The band of the antisymmetric C-H stretch of CH3 bonded to In (4 modes per cell) at the reacting site after the step Hf-O-H* + InMe3 → Hf-O-InMe2* + CH4 (earlier: HfCl4 binds at O-H and loses Cl as HCl, then H2O replaces the grafted group's Cl with OH, releasing HCl (three times)) on α-cristobalite SiO₂(101) slab bearing 4.9 single silanols (≡Si-OH) per square nanometer of surface (1.6 nm² cell) was studied in rev-vdW-DF2 (remark: not checked against measurements; the product may have lower forms), where its out-of-plane IR intensity per cell equals 6.5 km/mol.